Simulation summary

## FeSr2TlO5 (Cmc2_1)
r2SCAN+U results
number of electrons in occupied 2p states per O atom: 5.2
O 2p-band center vs. VBM (occupied states): -1.78 eV

## WRhP2 (P63/mmc)
r2SCAN results
optical absorption per unit volume of a small spherical particle in water between 400 and 700 nm: 11 μm²/μm³
optical absorption per unit volume of a small spherical particle in water between 700 and 1350 nm: 4.6 μm²/μm³

## Cr2FeIr8 (C2/m), 193Ir Mössbauer spectrum
r2SCAN results
average Mössbauer isomer shift (IS) referenced to iridium metal: 0.53 mm/s

## AuY4AsTe2 (P2/m)
r2SCAN+rVV10 results
λ at the reflectance dip: 670 nm
reflectance at the dip minimum: 22 %

## CaAl2SiO4(OH)4 (I41/a)
r2SCAN shifted to the HSE06 gap results
refractive index perpendicular to the c axis at 589 nm: 1.65
n (E ∥ c, λ = 589 nm): 1.62

## BaLaCuTe3 (Cmcm)
r2SCAN+rVV10 results
closest Cu–Te contact distance: 2.65 Å
closest La–Te contact distance: 3.14 Å
closest Ba–Te contact distance: 3.47 Å

## PtBaBr4 (I-4m2)
r2SCAN+rVV10 results
mean Bader charge on barium atoms: 1.57 e
mean Bader charge on platinum atoms: 0.31 e
mean Bader charge on bromine atoms: -0.47 e

## HoRh2Si2 (I4/mmm)
r2SCAN results
ε2 at 0.5 eV excluding the intraband (Drude) term: 43
ε2 at 0.75 eV excluding the intraband (Drude) term: 37
ε2 at 1 eV excluding the intraband (Drude) term: 36
ε2 at 1.25 eV excluding the intraband (Drude) term: 25
ε2 at 1.5 eV excluding the intraband (Drude) term: 21
ε2 at 2 eV excluding the intraband (Drude) term: 17